Calculated properties

indium phosphide (InP), neutral missing In atom, 32-atom cell by PBE+D4 (remark: doubtful: the moment doesn't fit the electron count, so bands are partly filled on this k-mesh) → calculated largest energy gap near the Fermi level 0.513 eV, calculated energy separation between the highest filled and lowest empty states 0.000 eV; vs experimental value: undoped InP (zincblende, F-43m): band gap 1.42 eV (direct)
Bi5SbTe9, neutral missing Te atom (site 5 of 9) in a sheet, 30-atom cell by GGA-PBEsol → ionization potential 4.9 eV
InAg2Sb (Pmm2) by r²SCAN (remark: doubtful: the cell and its end members may not have kept one structure) → energy relative to the composition-weighted average of Ag3Sb and In3Sb in their Pmm2 forms 32.17 meV/atom
GeSiO4 (Pmn2_1, No. 31) by HSE06@PBE → calculated band gap 4.9 eV
B3N2P (P3m1) by PET-OMat-S (machine-learned potential) → average volume per atom 8 Å³/atom
In3Al2AsSb4 (R3m, No. 160), (11-20) surface plane, 8.9 Å film by PBE+D3(BJ) → electron affinity (EA) 3.9 eV
alpha-PbO2-type SnO2 (Pbcn), F substituting for O, 3.12% F by r²SCAN → lattice parameter along the a axis 4.754 angstrom, lattice constant b 5.771 angstrom, lattice constant c 5.268 angstrom, mean dopant–neighbour distance over the 3 closest atoms 2.228 angstrom, per-atom volume change ΔV/V0 1.534 %
monoclinic gallium(III) selenide, (010) surface plane, 17.5 Å film by LAK (remark: doubtful: it includes the strain energy of another functional's geometry) → specific surface energy 0.4 J m⁻²